## cubic BN (F-43m) containing 5.3×10²¹ cm⁻³ substitutional C on B sites (6.25% site fraction), neutral dopants in a periodic supercell, lattice constants fixed at the undoped r2SCAN values, 3m site symmetry, without SOC
TASK on r²SCAN geometries results
remark: not checked against measurements; the conduction band edge is ill-defined
majority-spin energy shift due to doping of the lowest-lying state of the split conduction band bottom: -2.420 eV
spectral weight carried by the lowest component of the split majority-spin conduction band edge: 14 %
energy shift upon doping of the second-lowest majority-spin level of the split conduction band minimum: 0.063 eV
share of spectral weight in the second-lowest sublevel of the split CBM, majority spin: 66 %
ΔE on doping of the third-lowest level into which the CB edge splits, majority spin: 0.818 eV
majority-spin spectral weight of the third-lowest split conduction-band-edge level: 16 %

## P-site-doped AlP (F-43m) with 7.6×10²⁰ Se atoms per cm³ (3.12% of that sublattice), regularly spaced neutral dopants, constrained to the pristine r2SCAN cell, no SO coupling
TASK on r²SCAN geometries results
remark: not checked against measurements
shift of the lowest split CBM level upon doping: -0.208 eV
spectral weight carried by the lowest level arising from the conduction-band-edge splitting: 33 %
energy shift on doping of the second-lowest component of the split conduction band minimum: -0.014 eV
spectral weight of the first excited sublevel of the split conduction band minimum (CBM): 67 %

## 4H-SiC (P63mc) with Cd on 2.78% of the Si sites (1.3×10²¹ cm⁻³), periodic array of neutral dopants, site beside 4 C (hexagonal), at the undoped r2SCAN lattice, site symmetry 3m, no spin-orbit coupling
HSE06 on r²SCAN geometries results
remark: not checked against measurements; another form is close in energy, and other methods may prefer it
ΔE on doping of the lowest split CBM level (minority spin): 0.060 eV
spectral weight of the lowest minority-spin CBM-derived level: 66 %
ΔE on doping, 2nd-lowest split CBM level (minority spin): 0.355 eV
spectral weight of the second-lowest minority-spin level derived from the conduction-band edge: 29 %

## Zn2SnO4 (P4122) with Mo replacing 25% of the Sn atoms, i.e. 3.1×10²¹ Mo atoms per cm³, regularly spaced neutral dopants, constrained to the pristine r2SCAN cell, no SO coupling
LAK on r²SCAN geometries results
remark: not checked against measurements
majority-spin energy shift due to doping of the lowest-lying state of the split conduction band bottom: 0.241 eV
spectral weight carried by the lowest component of the split majority-spin conduction band edge: 63 %
energy shift upon doping of the second-lowest majority-spin level of the split conduction band minimum: 0.382 eV
share of spectral weight in the second-lowest sublevel of the split CBM, majority spin: 28 %